r2SCAN run on 4H-carborundum in No. 186, nearest-neighbor C_Si–P_Si pair, 4H polytype, charge +1, C1 symmetry, atom: the defect's C, with 4 C as neighbours finished: single-atom (Einstein) wavenumber (stiffest axis, with all other atoms held) = 701 cm-1, single-atom (Einstein) wavenumber (middle axis, with all other atoms held) = 698 cm-1, single-atom (Einstein) wavenumber (softest axis, with all other atoms held) = 658 cm-1
r2SCAN run on beta-trisilicon tetranitride, nearest-neighbor Mg_Si–P_Si pair, charge -1, C1 symmetry, atom: the defect's P, with 4 N as neighbours (remark: further local modes may be missing) finished: single-atom (Einstein) wavenumber (stiffest axis, with all other atoms held) = 733 cm-1, single-atom (Einstein) wavenumber (middle axis, with all other atoms held) = 615 cm-1, single-atom (Einstein) wavenumber (softest axis, with all other atoms held) = 579 cm-1
r2SCAN run on hafnium zirconate in No. 7, nearest-neighbor C_O–C_O pair, polar orthorhombic phase, Hf and Zr in alternate (001) planes, charge -2, at a 4-fold site of O and a 3-fold site of O, C1 symmetry, atom: one of the defect's two C, with 1 C, 2 Hf, 2 Zr and 1 O as neighbours finished: single-atom (Einstein) wavenumber (stiffest axis, with all other atoms held) = 790 cm-1, single-atom (Einstein) wavenumber (middle axis, with all other atoms held) = 756 cm-1, single-atom (Einstein) wavenumber (softest axis, with all other atoms held) = 553 cm-1
r2SCAN run on hafnium dioxide in No. 29, nearest-neighbor Si_Hf–Zr_Hf pair, charge -2, C1 symmetry, atom: the defect's Si, with 3 O as neighbours finished: single-atom (Einstein) wavenumber (stiffest axis, with all other atoms held) = 428 cm-1, single-atom (Einstein) wavenumber (middle axis, with all other atoms held) = 387 cm-1, single-atom (Einstein) wavenumber (softest axis, with all other atoms held) = 349 cm-1
r2SCAN run on α-Al2O3 in R-3c, N on O's site next to interstitial H, charge 0, C1 symmetry, atom: the defect's H, with 1 N as neighbours finished: single-atom (Einstein) wavenumber (stiffest axis, with all other atoms held) = 3285 cm-1, single-atom (Einstein) wavenumber (middle axis, with all other atoms held) = 1234 cm-1, single-atom (Einstein) wavenumber (softest axis, with all other atoms held) = 871 cm-1
r2SCAN run on quartz (silicon(IV) oxide) in No. 154, nearest-neighbor H_i–O_i pair, charge -1, C1 symmetry, atom: the defect's H, with 1 O as neighbours finished: single-atom (Einstein) wavenumber (stiffest axis, with all other atoms held) = 3737 cm-1, single-atom (Einstein) wavenumber (middle axis, with all other atoms held) = 1011 cm-1, single-atom (Einstein) wavenumber (softest axis, with all other atoms held) = 553 cm-1
PBEsol at r2SCAN's lattice run on diamond cubic elemental silicon, N_Si, charge +1, Td symmetry, atom: the defect's N, with 4 Si as neighbours finished: single-atom (Einstein) wavenumber (stiffest axis, with all other atoms held, 64-site cell, one k-point) = 416 cm-1
r2SCAN run on diamond-cubic Ge in Fd-3m, N on Ge's site next to Si on Ge's site, at the measured lattice, charge 0, Cs symmetry, atom: the defect's Si, with 1 N and 3 Ge as neighbours finished: single-atom (Einstein) wavenumber (stiffest axis, with all other atoms held) = 417 cm-1, single-atom (Einstein) wavenumber (middle axis, with all other atoms held) = 338 cm-1, single-atom (Einstein) wavenumber (softest axis, with all other atoms held) = 329 cm-1
RPBE at r2SCAN's lattice run on bixbyite indium sesquioxide in No. 206, Li_In, charge -2, C2 symmetry, atom: the defect's Li, with 6 O as neighbours finished: single-atom (Einstein) wavenumber (stiffest axis, with all other atoms held) = 330 cm-1